Q: What does HSE06 give for interstitial Rh in wurtzite GaN in P63mc (charge 0, spin 1/2, about C1 symmetry, nucleus: Ga with 4 N at 1.85 to 1.95 Å, 3.52 Å from the atom with the most spin) (remark: the isotropic part lacks core polarization)?
A: The isotropic ⁶⁹Ga hyperfine coupling a is 52.7 MHz and the axial ⁶⁹Ga hyperfine coupling b (A∥ = a + 2b) is 6.30 MHz.

Task: estimate the HSE06 result for a gold-for-gallium substitution in zinc-blende GaP (charge +1, spin 3/2, about Td symmetry, nucleus: Ga with 4 P at 2.36 Å, 6.67 Å from the atom with the most spin, mean of 12 alike) (remark: the ground state is unsure; the isotropic part lacks core polarization).
Answer: isotropic ⁶⁹Ga hyperfine coupling a -3.72 MHz and axial ⁶⁹Ga hyperfine coupling b (A∥ = a + 2b) -0.10 MHz

Q: What does DD-PBE0 on HSE06 geometries give for In on Ga's site next to S on O's site in β-Ga2O3 in C2/m (charge +1, spin 1/2, on the O site with 3 Ga at a mean 1.91 Å and the Ga site with 6 O at a mean 2.00 Å, about C1 symmetry, nucleus: Ga with 3 O at 1.81 to 1.83 Å and 1 S at 2.23 Å, 2.23 Å from the atom with the most spin) (remark: this charge is never the stable one; the isotropic part lacks core polarization)?
A: The isotropic ⁶⁹Ga hyperfine coupling a is -38.9 MHz and the axial ⁶⁹Ga hyperfine coupling b (A∥ = a + 2b) is -1.43 MHz.

Q: What does DD-PBE0 on HSE06 geometries give for the complex formed by a gallium antisite on the arsenic site and a gallium antisite on the arsenic site in cubic GaAs (charge +1, spin 1/2, about Cs symmetry, nucleus: Ga with 3 As at 2.45 to 2.54 Å and 1 Ga at 2.56 Å, 5.14 Å from the atom with the most spin) (remark: the ground state is unsure; the isotropic part lacks core polarization)?
A: The isotropic ⁶⁹Ga hyperfine coupling a is -21.3 MHz and the axial ⁶⁹Ga hyperfine coupling b (A∥ = a + 2b) is -1.76 MHz.